Formula	Symmetry	Method	Pressure derivative of the band gap [meV/GPa]	Computed band-gap deformation potential dE_g/d ln V [eV]	Computed direct band gap deformation potential ∂Eg,dir/∂ln V [eV]	Relative change in magnetic moment per unit volumetric strain, (dM/M)/(dV/V)	Bulk modulus (K) [GPa]
VSbSe₄	#12	r2SCAN+rVV10	-176	4.90	4.47	0.24	27.8